BaPtIn3 (I4mm) | isotropic Eliashberg theory in r²SCAN | superconducting temperature by isotropic Eliashberg theory in r2SCAN: 0.4 K
In3SrZn (#107) | isotropic Eliashberg theory in r²SCAN | superconducting temperature by isotropic Eliashberg theory in r2SCAN: 0.0 K